First-principles data

Q: What does r²SCAN give for a Ga atom (bonded to 4 O; 3.57 Å from the defect) at an O vacancy holding one H (charge -1; as H on metal; the missing O was bonded to 2 In, 1 Ga and 1 Zn; nearest metals In at 1.8 Å, In at 1.9 Å, In at 2.7 Å, In at 3.3 Å and Ga at 3.6 Å) in a-In–Ga–Zn–O with cation ratio In:Ga:Zn = 5:1:3 (remark: such values missed their lab check; a learned potential made the glass; it may ionize in a larger cell; metals trap two of the electrons, and in HSE06 such forms are almost never as stable as charge +1)?
A: The nuclear quadrupole coupling constant C_Q of ⁷¹Ga is 13.8 MHz and the quadrupole asymmetry parameter η is 0.62.

Task: estimate the LAK on r2SCAN geometries result for a Ga atom (bonded to 4 O at 1.84 to 1.98 Å) in amorphous InGaZnO4 cooled from the melt at 3 K/ps (defect-free, melt-quenched sample 7) (remark: such values missed their lab check; a learned potential made the glass).
Answer: nuclear quadrupole coupling constant C_Q of ⁷¹Ga 15.6 MHz

Task: estimate the HSE06 on r2SCAN geometries result for a Ga atom (bonded to 4 O; 3.88 Å from the defect) at an O vacancy (charge +2; the missing O was bonded to 1 In, 1 Ga and 2 Zn; nearest metals Zn at 1.7 Å, In at 2.3 Å, Ga at 2.5 Å, Zn at 3.1 Å and Zn at 3.3 Å) in a-In–Ga–Zn–O with cation ratio In:Ga:Zn = 1:1:2 (remark: such values missed their lab check; a learned potential made the glass; includes a lasting rearrangement of the glass).
Answer: nuclear quadrupole coupling constant C_Q of ⁷¹Ga -12.1 MHz

Q: What does HSE06 on r2SCAN geometries give for a Ga atom (bonded to 4 O; 2.78 Å from the defect) at interstitial H (charge -1; as a hydroxyl; nearest metals Ga at 2.6 Å, Ga at 2.6 Å, Ga at 2.7 Å, Ga at 2.8 Å and Ga at 2.8 Å) in amorphous InGaO_x (In/Ga = 1/5) (remark: such values missed their lab check; a learned potential made the glass; metals trap two of the electrons, and in HSE06 such forms are almost never as stable as charge +1; includes a lasting rearrangement of the glass)?
A: The nuclear quadrupole coupling constant C_Q of ⁷¹Ga is 24.9 MHz.

Task: estimate the r2SCAN with semicore states result for a Ga atom (bonded to 4 O at 1.78 to 1.88 Å) in amorphous Ga-Zn oxide (Ga:Zn = 1:2) (defect-free, quenched sample 2) (remark: such values missed their lab check; a learned potential made the glass).
Answer: nuclear quadrupole coupling constant C_Q of ⁷¹Ga 28.8 MHz

Q: What does LAK on r2SCAN geometries give for a Ga atom (bonded to 5 O; 2.59 Å from the defect) at interstitial H (charge +1; as a hydroxyl; nearest metals Zn at 2.4 Å, Ga at 2.6 Å, Ga at 2.6 Å, Zn at 2.8 Å and Zn at 2.8 Å) in amorphous GaZnO_x (Ga/Zn = 5/1) (remark: such values missed their lab check; a learned potential made the glass)?
A: The nuclear quadrupole coupling constant C_Q of ⁷¹Ga is -16.7 MHz.

Task: estimate the HSE06 on r2SCAN geometries result for a Ga atom (bonded to 4 O; 3.81 Å from the defect) at an O vacancy (charge +2; the missing O was bonded to 3 Ga; nearest metals Ga at 2.0 Å, Ga at 2.2 Å, Ga at 2.4 Å, Zn at 3.1 Å and Ga at 3.1 Å) in amorphous GaZnO_x (Ga/Zn = 2/1) (remark: such values missed their lab check; a learned potential made the glass).
Answer: nuclear quadrupole coupling constant C_Q of ⁷¹Ga -11.2 MHz

Q: What does LAK on r2SCAN geometries give for a Ga atom (bonded to 4 O; 3.73 Å from the defect) at an O vacancy (charge 0; the missing O was bonded to 3 Ga; nearest metals Ga at 1.3 Å, Ga at 1.7 Å, Ga at 3.0 Å, Ga at 3.2 Å and Ga at 3.3 Å) in Ga2O3 with an amorphous structure (remark: such values missed their lab check; a learned potential made the glass; includes a lasting rearrangement of the glass)?
A: The nuclear quadrupole coupling constant C_Q of ⁷¹Ga is -13.1 MHz.

Q: What does HSE06 on r2SCAN geometries give for a Ga atom (bonded to 4 O; 3.64 Å from the defect) at an O vacancy holding one H (charge +1; as H on metal; the missing O was bonded to 3 Ga; nearest metals Ga at 1.7 Å, Ga at 2.0 Å, Ga at 2.2 Å, Ga at 3.5 Å and Ga at 3.5 Å) in a-In–Ga–Zn–O with cation ratio In:Ga:Zn = 1:3:2 (remark: such values missed their lab check; a learned potential made the glass)?
A: The nuclear quadrupole coupling constant C_Q of ⁷¹Ga is 17.1 MHz.

Q: What does HSE06 on r2SCAN geometries give for a Ga atom (bonded to 4 O; 3.14 Å from the defect) at an O vacancy (charge 0; the missing O was bonded to 2 In and 1 Ga; nearest metals In at 1.5 Å, In at 1.6 Å, Ga at 2.9 Å, Ga at 3.1 Å and In at 3.4 Å) in a-In–Ga–Zn–O with cation ratio In:Ga:Zn = 3:1:2 (remark: such values missed their lab check; a learned potential made the glass; it may ionize in a larger cell; includes a lasting rearrangement of the glass)?
A: The nuclear quadrupole coupling constant C_Q of ⁷¹Ga is 10.9 MHz.

Task: estimate the r²SCAN result for a Ga atom (bonded to 5 O; 3.70 Å from the defect) at interstitial H (charge -1; as H on metal; nearest metals Zn at 1.7 Å, In at 1.9 Å, In at 3.0 Å, In at 3.3 Å and Ga at 3.4 Å) in a-In–Ga–Zn–O with cation ratio In:Ga:Zn = 3:1:1 (remark: such values missed their lab check; a learned potential made the glass; usually not the lowest form at this charge).
Answer: nuclear quadrupole coupling constant C_Q of ⁷¹Ga 13.5 MHz and quadrupole asymmetry parameter η 0.79

Q: What does r²SCAN give for a Ga atom (bonded to 4 O; 3.08 Å from the defect) at an O vacancy (charge 0; the missing O was bonded to 1 In and 2 Ga; nearest metals Ga at 1.6 Å, In at 2.2 Å, Ga at 3.1 Å, Ga at 3.7 Å and In at 3.8 Å) in amorphous In-Ga oxide (In:Ga = 1:1) (remark: such values missed their lab check; a learned potential made the glass)?
A: The nuclear quadrupole coupling constant C_Q of ⁷¹Ga is 27.4 MHz and the quadrupole asymmetry parameter η is 0.30.

Task: estimate the HSE06 on r2SCAN geometries result for a Ga atom (neighbours O at 1.83, 1.85 and 1.89 Å; H at 1.61 Å; nearest metal Ga at 2.98 Å; 1.61 Å from the defect) at an O vacancy holding one H (charge +1; as H on metal; the missing O was bonded to 1 In, 2 Ga and 1 Zn; nearest metals Ga at 1.8 Å, In at 2.0 Å, Ga at 2.5 Å, Zn at 2.6 Å and Ga at 3.7 Å) in a-In–Ga–Zn–O with cation ratio In:Ga:Zn = 1:2:1 (remark: such values missed their lab check; a learned potential made the glass).
Answer: nuclear quadrupole coupling constant C_Q of ⁷¹Ga 16.7 MHz and quadrupole asymmetry parameter η 0.12

Q: What does LAK on r2SCAN geometries give for a Ga atom (bonded to 4 O; 2.17 Å from the defect) at interstitial H (charge +1; as a hydroxyl; nearest metals Ga at 2.2 Å, Ga at 2.5 Å, Ga at 2.7 Å, In at 2.8 Å and Ga at 3.3 Å) in amorphous In-Ga-Zn oxide (In:Ga:Zn = 2:2:1) (remark: such values missed their lab check; a learned potential made the glass)?
A: The nuclear quadrupole coupling constant C_Q of ⁷¹Ga is 12.9 MHz.

Q: What does r²SCAN give for a Ga atom (bonded to 5 O at 1.85 to 2.05 Å) in a-In–Ga–Zn–O with cation ratio In:Ga:Zn = 4:1:1 (defect-free, melt-quenched sample 4) (remark: such values missed their lab check; a learned potential made the glass; the sign means little, as η is near 1)?
A: The nuclear quadrupole coupling constant C_Q of ⁷¹Ga is 14.1 MHz and the quadrupole asymmetry parameter η is 0.90.

Task: estimate the LAK on r2SCAN geometries result for a Ga atom (bonded to 5 O; 3.37 Å from the defect) at an O vacancy holding one H (charge -1; as H on metal; the missing O was bonded to 1 Ga and 2 Zn; nearest metals Zn at 1.6 Å, Ga at 1.6 Å, Zn at 2.2 Å, Zn at 2.6 Å and In at 3.3 Å) in a-In–Ga–Zn–O with cation ratio In:Ga:Zn = 2:1:1 (remark: such values missed their lab check; a learned potential made the glass; the structure isn't a minimum in HSE06; it may ionize in a larger cell; metals trap two of the electrons, and in HSE06 such forms are almost never as stable as charge +1).
Answer: nuclear quadrupole coupling constant C_Q of ⁷¹Ga 14.2 MHz

Task: estimate the HSE06 on r2SCAN geometries result for a Ga atom (bonded to 5 O; 3.46 Å from the defect) at an O vacancy holding one H (charge -1; as H on metal; the missing O was bonded to 1 In and 2 Ga; nearest metals Ga at 1.7 Å, In at 1.8 Å, Ga at 2.3 Å, Ga at 3.2 Å and Ga at 3.3 Å) in a-In–Ga–Zn–O with cation ratio In:Ga:Zn = 1:4:1 (remark: such values missed their lab check; a learned potential made the glass; metals trap two of the electrons, and in HSE06 such forms are almost never as stable as charge +1).
Answer: nuclear quadrupole coupling constant C_Q of ⁷¹Ga -18.5 MHz